Task: estimate the r2SCAN+rVV10 result for the reaction N-H* + Ru(dmpd)2 → N-Ru(dmpd)* + Hdmpd (Ru(dmpd)2 = bis(2,4-dimethylpentadienyl)ruthenium) at a full inhibitor layer of acetylacetone (enol) (bound by Hacac + NH2* → C5H7O2* + NH3; 3.4 per nm²), less one molecule per cell, on amorphous Si₃N₄, surface groups: 4.3 NH₂/nm² + 4.3 NH/nm² (cell footprint 1.16 nm²) (remark: one patch of a glass that a learned potential made; the slab has a lower form).
Answer: reacting H-C distance at the transition state 1.32 angstrom, reacting Ru-N distance at the transition state 3.50 angstrom, reacting N-H distance at the transition state 1.72 angstrom, shortest reacting Ru–C distance at the TS (of 5) 2.18 angstrom and longest of the 5 reacting Ru–C distances at the transition state 2.30 angstrom

Task: estimate the r2SCAN+rVV10 result for the reaction O-H* + Ru(tmm)(CO)3 → O-Ru(CO)3(tmm·H)* (Ru(tmm)(CO)3 = tricarbonyl(trimethylenemethane)ruthenium) at a full inhibitor layer of trimethoxy(propyl)silane (bound by Si(nPr)(OMe)3 + H* → SiC5H13O2* + CH4O; 1.6 per nm²) on amorphous Ta₂O₅ surface bearing 4.7 OH groups per nm² (cell footprint 1.27 nm²) (remark: an unconfirmed saddle; one patch of a glass that a learned potential made; the slab has a lower form).
Answer: reacting H-C distance at the transition state 2.35 angstrom, reacting Ru-O distance at the transition state 2.27 angstrom, reacting O-H distance at the transition state 0.98 angstrom and reacting Ru-C distance at the transition state 3.57 angstrom

Q: What does r2SCAN+rVV10 give for the reaction O-H* + Ru(tmm)(CO)3 → O-Ru(CO)3(tmm·H)* (Ru(tmm)(CO)3 = tricarbonyl(trimethylenemethane)ruthenium) at a full inhibitor layer of 3-hexyne (bound by hexyne + H* → C6H11*; 2.7 per nm²) on amorphous TiO₂ surface bearing 4.1 OH groups per nm² (cell footprint 1.46 nm²) (remark: one patch of a glass that a learned potential made)?
A: The reacting H-C distance at the transition state is 1.52 angstrom, the reacting Ru-O distance at the transition state is 2.23 angstrom, the reacting O-H distance at the transition state is 1.12 angstrom and the reacting Ru-C distance at the transition state is 3.32 angstrom.

Task: estimate the r2SCAN+rVV10 result for the reaction O-H* + Hf(MeCp)2Me2 → O-Hf(MeCp)2Me* + CH4 (Hf(MeCp)2Me2 = dimethylbis(methylcyclopentadienyl)hafnium) at a full inhibitor layer of aniline (bound by aniline + OH* → C6H6N* + H2O; 4.2 per nm²), less one molecule per cell, on amorphous HfO₂ surface bearing 6.7 OH groups per nm² (cell footprint 1.19 nm²) (remark: a surface atom is drawn up, over an unknown barrier; an unconfirmed saddle; one patch of a glass that a learned potential made).
Answer: reacting H-C distance at the transition state 1.49 angstrom, reacting Hf-O distance at the transition state 2.30 angstrom, reacting O-H distance at the transition state 1.10 angstrom and reacting Hf-C distance at the transition state 2.49 angstrom

Q: What does r2SCAN+rVV10 give for the reaction O-H* + Ru(EtCp)2 → O-Ru(EtCp)* + EtCpH (Ru(EtCp)2 = bis(ethylcyclopentadienyl)ruthenium) at a full inhibitor layer of (dimethylamino)trimethylsilane (bound by SiMe3(NMe2) + H* → SiC3H9* + C2H7N; 3.0 per nm²), less one molecule per cell, on monoclinic ZrO₂(1̄11), hydroxylated (4.5 bridging OH per nm²) (cell footprint 1.33 nm²)?
A: The reacting H-C distance at the transition state is 1.32 angstrom, the reacting Ru-O distance at the transition state is 2.04 angstrom, the reacting O-H distance at the transition state is 1.32 angstrom, the shortest reacting Ru–C distance at the TS (of 5) is 2.17 angstrom and the longest of the 5 reacting Ru–C distances at the transition state is 3.05 angstrom.

Q: What does r2SCAN+rVV10 give for the reaction O-H* + RuCp2 → O-Ru(C5H5)* + CpH (RuCp2 = bis(cyclopentadienyl)ruthenium) at a full inhibitor layer of acetic acid (bound by AcOH + OH* → C2H3O2* + H2O; 3.4 per nm²) on amorphous SiO₂ surface bearing 4.1 OH groups per nm² (cell footprint 1.45 nm²) (remark: an unconfirmed saddle; one patch of a glass that a learned potential made; the slab has a lower form)?
A: The reacting H-C distance at the transition state is 1.47 angstrom, the reacting Ru-O distance at the transition state is 2.43 angstrom, the reacting O-H distance at the transition state is 1.20 angstrom, the shortest reacting Ru–C distance at the TS (of 5) is 2.32 angstrom and the longest of the 5 reacting Ru–C distances at the transition state is 3.64 angstrom.

Q: What does r2SCAN+rVV10 give for the reaction O-H* + Mo(MeCp)(CO)2(NO) → O-Mo(CO)2(NO)* + MeCpH (Mo(MeCp)(CO)2(NO) = dicarbonyl(methylcyclopentadienyl)(nitrosyl)molybdenum) at a full inhibitor layer of acetylacetone (enol) (bound by Hacac + OH* → C5H7O2* + H2O; 3.6 per nm²), less one molecule per cell, on amorphous Al₂O₃ surface bearing 7.2 OH groups per nm² (cell footprint 1.11 nm²) (remark: one patch of a glass that a learned potential made; the slab has a lower form)?
A: The reacting H-C distance at the transition state is 1.33 angstrom, the reacting Mo-O distance at the transition state is 2.09 angstrom, the reacting O-H distance at the transition state is 1.36 angstrom, the shortest reacting Mo–C distance at the TS (of 5) is 2.62 angstrom and the longest of the 5 reacting Mo–C distances at the transition state is 3.60 angstrom.

Task: estimate the r2SCAN+rVV10 result for the reaction [C6H5N]H* + HfCp2Me2 → [C6H5N]Hf(C5H5)2Me* + CH4 (HfCp2Me2 = bis(cyclopentadienyl)dimethylhafnium) at a full inhibitor layer of aniline (bound by aniline → C6H6N* + ½ H2; 2.0 per nm²) on bare W(110) (1.48 nm² cell).
Answer: reacting H-C distance at the transition state 1.45 angstrom, reacting Hf-N distance at the transition state 2.37 angstrom, reacting N-H distance at the transition state 1.29 angstrom and reacting Hf-C distance at the transition state 2.66 angstrom